Simulation summary

scandium trialuminide (space group Pm-3m, cubic), 1/6[11-2](111) slip, d = 2.36 Å between the atomic planes on either side of the cut
functional: r2SCAN
slip vector length: 1.668 Å

dissociative electron ionisation of isolated Mo(CO)2(N2) (products: Mo(CO)(N2), CO⁺, 2 e⁻)
functional: r2SCAN-D4//ωB97X-D3(BJ)
remark: not checked against measurements; a ground state's spin is unsure
thermochemical threshold energy at 0 K: 16.33 eV

B-tantala, As-for-O substitution, Wyckoff position 8f, coordinated by 2 Ta at 1.92 Å on average
functional: DD-RSH-CAM
remark: this method missed its lab check
transition level above valence band (+3/-1): 4.47 eV
transition level below conduction band (+3/-1): 1.19 eV

MoNiP (space group P-62m, hexagonal), DFT-r2SCAN optimised crystal structure
functional: r2SCAN + spin-orbit coupling + Boltzmann transport with a constant mean free path
remark: the same calculation in r2SCAN missed its lab check
apparent carrier density from the size of the mean Hall coefficient at 295 K: 1.05 ×10²² cm⁻³
Hall mobility at 295 K per nm of mean free path: 3.56 cm²/(V s)

an O vacancy in a stack of amorphous HfO2 between TaN(001) electrodes with 4.8 more O per nm², 9.6 Å from the electrode's outer plane at interface 2, in the amorphous HfO2, at a site bonded to 4 Hf, 8.0×10¹³ per cm²
functional: HSE06
remark: one site in one model; not checked against measurements
formation energy at the electrode's Fermi level (against O2 molecules): 5.79 eV
scavenging energy to move this site's O into the electrode (negative if favourable) (in a vacancy of N that the electrode already has): 4.24 eV
energy to move this site's O to the nearer interface (negative if favourable): 3.26 eV

electron-induced loss of a singly charged oxygen cation from gas-phase OsOF2 leaving neutral OsF2 and 2 free electrons
functional: PBE0-D3(BJ)//ωB97X-D3(BJ)
remark: not checked against measurements
thermochemical threshold energy at 0 K: 19.22 eV

zincblende Ge0.5Si0.5 (space group F-43m, cubic), Bi-for-Si substitution, ordered structure, +1 charge state, defect concentration 1×10²⁰ cm⁻³, electron-phonon scattering neglected
functional: r2SCAN + T-matrix and Boltzmann transport
remark: this method missed its lab check on dopants that give free carriers; the real, disordered material conducts heat much less well
reduction of the lattice thermal conductivity at 300 K: 70 %
added thermal resistivity at 300 K: 18 m K/kW

the aqueous half-reaction [V(OH)2(H2O)4]⁺ + H⁺ + e⁻ ⇌ [V(OH)(H2O)5]⁺
functional: ωB97M-V/SMD//B3LYP-D4 with no outer waters
remark: this method missed its lab check; the method's mean absolute error on like measurements is 0.49 V
standard reduction potential vs SHE: -0.30 V

bare monoclinic WO3(001) substrate, ordered monolayer of the carboxylic acid C11H5F17O2 (R-COOH → RCOO* + H*, R = 1H,1H,2H,2H-perfluorodecyl, H* on a surface anion), 1.84 molecules/nm², 1 per cell
functional: r2SCAN+rVV10 on rev-vdW-DF2 geometries
remark: this kind of calculation missed its lab check; such changes were mostly too negative; protons moved, so the layer isn't quite the equation's product
change in work function on coating (the step in the vacuum level, with no band bending): -1.03 eV

silicon (space group Fd-3m, cubic), gold replacing silicon at the Frank partial dislocation bordering an inserted extra plane, Burgers vector 1/3⟨111⟩, line along ⟨110⟩, fault plane (111), core structure: 5/7 ring, with every atom fourfold, one defect per 15.4 Å of line
functional: r2SCAN
distance from Au to its nearest atom (in the bulk, charge 0): 2.42 Å
Löwdin charge of Au (in the bulk, charge 0): 0.69 e
Hirshfeld moment of Au (in the bulk, charge 0): 0.56 μB
relaxation volume (in the bulk, charge 0): 3.2 Å³

magnesia, Sb-for-Mg substitution, net charge +3 e
functional: r2SCAN
displacement of Sb from the lattice site: 0.00 Å

low-density amorphous InGaZnO4 (5.24 g/cm³), O atom (bonded to 1 In and 2 Ga; 2.78 Å from the defect) at an O vacancy holding two H (charge 0; as two H on metals; the missing O was bonded to 2 Ga and 1 Zn; nearest metals Ga at 1.7 Å, Ga at 1.9 Å, Zn at 3.4 Å, In at 3.9 Å and Ga at 4.1 Å)
functional: LAK on r2SCAN geometries
remark: such values missed their lab check; a learned potential made the glass
quadrupole coupling C_Q of ¹⁷O: 5.34 MHz